Calculated properties

[r²SCAN] AlO4Sr2 (I4/mmm): wavelength at the reflectance minimum = 600 nm, reflectance at the local minimum of the reflection spectrum = 13 %
[r2SCAN+rVV10] La2SiTe (R-3m): wavelength at the reflectance minimum = 630 nm, reflectance at the local minimum of the reflection spectrum = 29 %
[r²SCAN] AuGaSn2 (R3m): wavelength at the reflectance minimum = 520 nm, reflectance at the local minimum of the reflection spectrum = 70 %
[r2SCAN+U] CuNi3O6 (Cmmm): wavelength at the reflectance minimum = 490 nm, reflectance at the local minimum of the reflection spectrum = 35 %
[r²SCAN] CuGa2Ti (P4/mmm): wavelength at the reflectance minimum = 610 nm, reflectance at the local minimum of the reflection spectrum = 46 %
[r²SCAN] InNTm3 (Pm-3m): wavelength at the reflectance minimum = 440 nm, reflectance at the local minimum of the reflection spectrum = 46 %
[r2SCAN+rVV10] Sn2AsSe (R-3m): wavelength at the reflectance minimum = 460 nm, reflectance at the local minimum of the reflection spectrum = 65 %
[r²SCAN] Pb3TeZr5 (P6_3/mcm): wavelength at the reflectance minimum = 570 nm, reflectance at the local minimum of the reflection spectrum = 42 %
[r²SCAN] Ru2Ti3Zn (P4/mmm): wavelength at the reflectance minimum = 480 nm, reflectance at the local minimum of the reflection spectrum = 51 %
[r²SCAN] HfZrMnRh (P4mm): wavelength at the reflectance minimum = 560 nm, reflectance at the local minimum of the reflection spectrum = 50 %
[r²SCAN] In3Sc2Zn3 (Pm): wavelength at the reflectance minimum = 420 nm, reflectance at the local minimum of the reflection spectrum = 51 %
[r²SCAN] Al8Au4CaSi (P4mm): wavelength at the reflectance minimum = 600 nm, reflectance at the local minimum of the reflection spectrum = 28 %
[r²SCAN] AsPZr2 (R3m): wavelength at the reflectance minimum = 460 nm, reflectance at the local minimum of the reflection spectrum = 44 %
[r²SCAN] Nb4Ru4Ir (I4/mmm): wavelength at the reflectance minimum = 560 nm, reflectance at the local minimum of the reflection spectrum = 59 %
[r²SCAN] Ca2CuInRh (Imm2): wavelength at the reflectance minimum = 700 nm, reflectance at the local minimum of the reflection spectrum = 51 %
[r²SCAN] Y3Zr3IrTe2 (P-62m): wavelength at the reflectance minimum = 450 nm, reflectance at the local minimum of the reflection spectrum = 38 %
[r²SCAN] RuZn3 (Pm-3m): wavelength at the reflectance minimum = 630 nm, reflectance at the local minimum of the reflection spectrum = 33 %
[r²SCAN] CScTi2Zn (P4/mmm): wavelength at the reflectance minimum = 670 nm, reflectance at the local minimum of the reflection spectrum = 48 %
[r²SCAN] Ir2RhZn3Zr3 (P-62m): wavelength at the reflectance minimum = 630 nm, reflectance at the local minimum of the reflection spectrum = 46 %
[r²SCAN] Sr8PdGe2 (C2/m): wavelength at the reflectance minimum = 560 nm, reflectance at the local minimum of the reflection spectrum = 40 %
[r2SCAN+rVV10] La2SiP (Cmcm): wavelength at the reflectance minimum = 480 nm, reflectance at the local minimum of the reflection spectrum = 34 %
[r²SCAN] Al2Cu5Zn (I4/mmm): wavelength at the reflectance minimum = 570 nm, reflectance at the local minimum of the reflection spectrum = 45 %
[r²SCAN] Cu12Al3Si (P4/mmm): wavelength at the reflectance minimum = 520 nm, reflectance at the local minimum of the reflection spectrum = 46 %
[r²SCAN] Al8Co3Cu2 (Cmmm): wavelength at the reflectance minimum = 490 nm, reflectance at the local minimum of the reflection spectrum = 42 %